| Formula | Functional | Remark | Result |
|---|---|---|---|
| Sn(100) on top of rock salt-type BaO(110) | r2SCAN+rVV10 | this method failed a lab check: a work of adhesion's change between two substrates | work of interfacial separation per unit area 1.17 J m⁻²; work of adhesion (capped at twice the metal surface energy) 1.17 J m⁻²; angle of contact 12 degrees |
| tetragonal InGaSb2(112) [zincblende (110)] with a cubic YbHg(110) overlayer | r2SCAN+rVV10 | this method failed a lab check: work of separation | interface separation energy 1.40 J m⁻² |
| tetragonal TiAl(110) with a MAX-phase Ti2AlN(10-10) overlayer | r2SCAN+rVV10 | - | interface separation energy 2.07 J m⁻²; smallest cross-interface atomic separation 2.26 Å; CPD -0.15 eV |
| RuAl(110) on top of rock salt-type TiN(001) | r2SCAN+rVV10 | - | work of interfacial separation per unit area 2.92 J m⁻²; work of adhesion (capped at twice the metal surface energy) 2.92 J m⁻²; angle of contact 85 degrees; interlayer distance at the interface 2.02 Å |
| trigonal CaMg2Bi2(0001) with a trigonal HfSe2(0001) overlayer | r2SCAN+rVV10 | - | interface separation energy 0.54 J m⁻²; smallest cross-interface atomic separation 2.74 Å; interface dipole 1.34 eV |
| tetragonal MgSiAs2(001) with a WC-type MoP(10-11) overlayer | r2SCAN+rVV10 | this method failed a lab check: work of separation | interface separation energy 2.35 J m⁻² |
| CuAu(101) on top of CuAl2-type Ni2B(101) | r2SCAN+rVV10 | - | work of interfacial separation per unit area 3.28 J m⁻²; work of adhesion (capped at twice the metal surface energy) 2.81 J m⁻²; angle of contact 0 degrees; interlayer distance at the interface 1.71 Å |
| hexagonal K3Sb(0001) with a tetragonal WSi2(110) overlayer | r2SCAN+rVV10 | this method failed a lab check: work of separation | interface separation energy 0.68 J m⁻² |
| orthorhombic Sn2S3(001) with a trigonal Te(10-10) overlayer | r2SCAN+rVV10 | - | interface separation energy 0.21 J m⁻²; smallest cross-interface atomic separation 3.21 Å; interface dipole -0.14 eV |
| hexagonal MnSb(10-11) with a rhombohedral Y2C(0001) overlayer | r2SCAN+rVV10 | - | interface separation energy 2.72 J m⁻²; smallest cross-interface atomic separation 2.96 Å; CPD -0.69 eV |
| trigonal BaMg2Bi2(10-11) with a monoclinic Pd5B2(201) overlayer | r2SCAN+rVV10 | this method failed a lab check: work of separation | interface separation energy 1.91 J m⁻² |
| P63/mmc Zr(10-11) on F-43m VFeSb(110) | r2SCAN+rVV10 | this method failed a lab check: work of separation | interface separation energy 3.78 J m⁻² |
| rhombohedral AlF3(01-12) with a tetragonal SnO2(100) overlayer | r2SCAN+rVV10 | - | interface separation energy 1.41 J m⁻²; smallest cross-interface atomic separation 1.93 Å; interface dipole -2.25 eV |
| Pmmn Cu3Al(001) on Fm-3m AgBr(100) | r2SCAN+rVV10 | this method failed a lab check: work of separation | interface separation energy 1.39 J m⁻² |
| Cmcm Pd3Te2(010) on P4/nmm CaHBr(001) | r2SCAN+rVV10 | this method failed a lab check: work of separation | interface separation energy 0.44 J m⁻² |
| cubic ZnS(110) with a tetragonal NiSi3P4(102) overlayer | r2SCAN+rVV10 | - | interface separation energy 1.37 J m⁻²; smallest cross-interface atomic separation 2.23 Å; interface dipole 0.77 eV |